| Crystal | System | Functional | Remark | Energy of the transition state relative to the gas-phase reactant [eV] |
|---|---|---|---|---|
| *(CH$_3$)$_3$CNH$_2$ → *CH$_3$C(CH$_2$)(CH$_3$)NH$_2$ + *H on Ru(0001) predosed with fluorine to 11.8 atoms nm⁻² | A = 1.02 nm² | r2SCAN+rVV10//rev-vdW-DF2 | the same calculation in rev-vdW-DF2 missed its lab check on clean surfaces' barriers; the barrier may be too high, as the path starts above the reactants' lowest state; any barrier to entering the layer is left out | -0.80 |
| Si$_2$H$_6$* → 2 SiH$_3$* on Cp-precovered Mo(110) (2.3 Cp/nm²) | A = 1.75 nm² | optB88-vdW//rev-vdW-DF2 | the same calculation in rev-vdW-DF2 missed its lab check on clean surfaces' barriers; the path may rise further; any barrier to entering the layer is left out; only an estimate, as no saddle converged | -0.47 |